Calculated properties

RPBE gives Ti at a Ni site of the [1-10] Σ9 (221) symmetric tilt grain boundary in NiAl with the CsCl structure (one solute atom per 0.74 nm²) (remark: not checked against measurements; the cut leaves faces that lie above the crystal's plain ones) a free-surface minus interface segregation energy per solute atom (Rice-Wang, negative = embrittling), with the solute at its as-cleaved surface site of -0.02 eV.